Calculated properties

Ta5NbW6 (001) (Immm, no. 71) (6.8 Å film) was studied in DFT-LDA, where its work function equals 4.65 eV.

A (100) thin film of TaGa2Al (about 11 Å thick ({110} on the underlying tetragonal axes)) was studied in HISS, where its work function equals 4.34 eV.

IrSn2 (311) (Fm-3m, no. 225) (7.7 Å film) was studied in WC, where its work function equals 4.56 eV.

Within GGA-PBEsol, a (110) thin film of LaZrPd2 (about 7 Å thick (on the ordered crystal's own axes), with Lu for the outermost La) is found to have a work function of 3.65 eV.

Within DFT-LDA, ScMnGe (001) (P4/nmm, no. 129) (13.4 Å film) is found to have a work function of 3.44 eV.

Substitutional Sb on the Te site (next to 1 Ga and 2 In) in a sheet of In2Ga4Te3S3 (11.1% Sb) was studied in HSE (remark: doubtful), where its work function equals 5.05 eV.

Within vdW-DF2, Ru2NiGeSi2 (110) (P4/mmm, no. 123) (8.4 Å film) is found to have a work function of 4.76 eV.

Within GGA-PBEsol, YCuP (11-20) (P-6m2, no. 187) (11.7 Å film) is found to have a work function of 3.87 eV.

Within r²SCAN, Cr (311) (Im-3m, no. 229) (11.5 Å film) is found to have a work function of 4.09 eV. In the lab, Cr (Im-3m) shows a work function of 4.5 eV (approximate).

Within GGA-PBEsol, Sc2RuAl3 (10-10) (P63/mmc, no. 194) (4.6 Å film) is found to have a work function of 3.56 eV.

La5PAs4 (010) (Immm, no. 71) (9.1 Å film) was studied in GGA-PBEsol, where its work function equals 3.70 eV.

Rh2B (010) (Pnma, no. 62) (5.7 Å film) was studied in vdW-DF-cx, where its work function equals 5.12 eV.